DFT results

Task: estimate the r2SCAN+rVV10 result for a C atom (bonded to 3 H and N; one of 8 alike) of intact adsorbed Hf(NMe2)4 on amorphous HfO₂ with a surface OH density of 6.7 nm⁻² (coverage 0.84 per nm²) (remark: one small patch, and a learned potential made the glass; at best metastable, as a reacted form is lower; a bond of the surface opens).
Answer: d_min(C–H) 1.09 Å, distance from C to its farthest bonded H neighbor 1.10 Å, C–N bond length 1.45 Å and Δz above the uppermost heavy atom of the adsorbate-free surface 4.0 Å

Task: estimate the PW6B95-D3(BJ)//ωB97X-D3(BJ) result for the reactant complex for Si(OCH₃)₃(CH₂CH₂CH₃) + cyclo[OSiH₂OSiH₂] → Si(OCH₃)₂(CH₂CH₂CH₃)(OSiH₂OSiH₂OCH₃) in the gas phase (singlet; second reactant: a molecular model of a siloxane ring of two Si; surface modeled: silica) (remark: not checked against measurements).
Answer: enthalpy relative to the separated reactants at 298 K -36.6 kJ/mol

Task: estimate the r2SCAN+rVV10 result for the reaction Si-O + H2 → Si-H + H-O of one molecule with one Si-O bond in amorphous Si2N2O (at one 1.68 Å bond picked for a low product, with the attacked Si bonded to 3 O and 1 N, and the leaving O to 2 Si at an angle of 89° to the bond, in the product) (remark: a learned potential made the glass; other bonds change too).
Answer: QTAIM charge of the attacked Si center 3.08 e, partial charge (Bader) on the leaving O -1.52 e, Bader charge q of the attacking H from the incoming molecule -0.67 e and net Bader charge on the transferring H 0.68 e

Task: estimate the r2SCAN-D4/SMD//B3LYP-D4 with no outer waters result for the aqueous equilibrium [Co(H2O)6]²⁺ + C3H4N2 ⇌ [Co(C3H4N2)(H2O)5]²⁺ + H2O (ligand, in any protonation state: imidazole) (remark: the same calculation in ωB97M-V/SMD missed its lab check; the method's mean absolute error on like measurements is 8.8 log units).
Answer: decadic logarithm of the complexation constant at 25 °C 3.8